Task: estimate the r2SCAN result for interstitial zinc diffusion in BN (space group F-43m) (path: the lowest for long-range travel, charge 0) (remark: it may have changed its form; not checked against measurements).
Answer: lowest migration barrier over all orientations under -2% biaxial strain in the (001) plane 4.185 eV